Simulation summary

monoclinic K2Ca3Si3O10 (C2/c) by DFT (r2SCAN) → max. phonon frequency 1091 1/cm, highest zone-center longitudinal optical phonon frequency 1091 1/cm, mean vibrational frequency 407 1/cm, Debye temperature from the mean lattice vibrational frequency 781 K, maximum phonon gap width Δω_max 164 1/cm, zero-point energy 75.8 meV atom⁻¹
monoclinic Zn2MnTeO6 (C2/c) by r2SCAN+U → max. phonon frequency 758 1/cm, highest zone-center longitudinal optical phonon frequency 758 1/cm, mean vibrational frequency 356 1/cm, Debye temperature from the mean lattice vibrational frequency 684 K, maximum phonon gap width Δω_max 30 1/cm, zero-point energy 66.3 meV atom⁻¹
FrSbBrF3 (P-1) by DFT (r2SCAN) → max. phonon frequency 559 1/cm, highest zone-center longitudinal optical phonon frequency 559 1/cm, mean vibrational frequency 175 1/cm, Debye temperature from the mean lattice vibrational frequency 335 K, maximum phonon gap width Δω_max 185 1/cm, zero-point energy 32.5 meV atom⁻¹
La2Zr2O7 (Fd-3m) by DFT (r2SCAN) → max. phonon frequency 747 1/cm, mean vibrational frequency 310 1/cm, Debye temperature from the mean lattice vibrational frequency 594 K, maximum phonon gap width Δω_max 96 1/cm, zero-point energy 57.6 meV atom⁻¹, constant-volume specific heat capacity at 298 K 0.389 kJ/(kg K)
CaAl2SiO4(OH)4 (I41/a) by DFT (r2SCAN) → max. phonon frequency 3779 1/cm, highest zone-center longitudinal optical phonon frequency 3778 1/cm, mean vibrational frequency 776 1/cm, Debye temperature from the mean lattice vibrational frequency 1488 K, maximum phonon gap width Δω_max 2686 1/cm, zero-point energy 144.3 meV atom⁻¹
monoclinic Sr3CuIrO6 (C2/c) by DFT (r2SCAN) → max. phonon frequency 630 1/cm, mean vibrational frequency 289 1/cm, Debye temperature from the mean lattice vibrational frequency 554 K, maximum phonon gap width Δω_max 0 1/cm, zero-point energy 53.7 meV atom⁻¹, constant-volume specific heat capacity at 298 K 0.370 kJ/(kg K)
orthorhombic ordered Mg0.75Hg0.25O (Pmn2_1) by DFT (r2SCAN) → max. phonon frequency 662 1/cm, highest zone-center longitudinal optical phonon frequency 662 1/cm, mean vibrational frequency 353 1/cm, Debye temperature from the mean lattice vibrational frequency 677 K, maximum phonon gap width Δω_max 32 1/cm, zero-point energy 65.6 meV atom⁻¹
monoclinic ZrGeF6 (P2/c) by r2SCAN+rVV10 → max. phonon frequency 615 1/cm, highest zone-center longitudinal optical phonon frequency 615 1/cm, mean vibrational frequency 272 1/cm, Debye temperature from the mean lattice vibrational frequency 522 K, maximum phonon gap width Δω_max 0 1/cm, zero-point energy 50.6 meV atom⁻¹
orthorhombic Pr2Cu2O5 (Pbam) by DFT (r2SCAN) → max. phonon frequency 692 1/cm, highest zone-center longitudinal optical phonon frequency 692 1/cm, mean vibrational frequency 287 1/cm, Debye temperature from the mean lattice vibrational frequency 551 K, maximum phonon gap width Δω_max 9 1/cm, zero-point energy 53.5 meV atom⁻¹
rhombohedral Ca3MgMnO6 (R-3c) by r2SCAN+U → max. phonon frequency 681 1/cm, highest zone-center longitudinal optical phonon frequency 681 1/cm, mean vibrational frequency 349 1/cm, Debye temperature from the mean lattice vibrational frequency 670 K, maximum phonon gap width Δω_max 0 1/cm, zero-point energy 64.9 meV atom⁻¹
NaGaSi2O6 (C2/c) by DFT (r2SCAN) → max. phonon frequency 1168 1/cm, highest zone-center longitudinal optical phonon frequency 1168 1/cm, mean vibrational frequency 477 1/cm, Debye temperature from the mean lattice vibrational frequency 916 K, maximum phonon gap width Δω_max 75 1/cm, zero-point energy 88.8 meV atom⁻¹
HfGa2-type TiAl2 by DFT (r2SCAN) → max. phonon frequency 394 1/cm, mean vibrational frequency 265 1/cm, Debye temperature from the mean lattice vibrational frequency 508 K, maximum phonon gap width Δω_max 0 1/cm, zero-point energy 49.2 meV atom⁻¹, constant-volume specific heat capacity at 298 K 0.638 kJ/(kg K)
MgPSe2S (C2/m) by r2SCAN+rVV10 → max. phonon frequency 570 1/cm, highest zone-center longitudinal optical phonon frequency 564 1/cm, mean vibrational frequency 230 1/cm, Debye temperature from the mean lattice vibrational frequency 441 K, maximum phonon gap width Δω_max 72 1/cm, zero-point energy 42.8 meV atom⁻¹
rhombohedral Sr3Ni2O6 (R-3c) by r2SCAN+U → max. phonon frequency 606 1/cm, highest zone-center longitudinal optical phonon frequency 605 1/cm, mean vibrational frequency 311 1/cm, Debye temperature from the mean lattice vibrational frequency 596 K, maximum phonon gap width Δω_max 29 1/cm, zero-point energy 57.8 meV atom⁻¹
CoNiSi4 (R-3m) by DFT (r2SCAN) → max. phonon frequency 437 1/cm, mean vibrational frequency 301 1/cm, Debye temperature from the mean lattice vibrational frequency 578 K, maximum phonon gap width Δω_max 0 1/cm, zero-point energy 56.0 meV atom⁻¹, constant-volume specific heat capacity at 298 K 0.542 kJ/(kg K)
Li2CoGeS4 (Pc) by DFT (r2SCAN) → max. phonon frequency 433 1/cm, highest zone-center longitudinal optical phonon frequency 433 1/cm, mean vibrational frequency 253 1/cm, Debye temperature from the mean lattice vibrational frequency 486 K, maximum phonon gap width Δω_max 31 1/cm, zero-point energy 47.1 meV atom⁻¹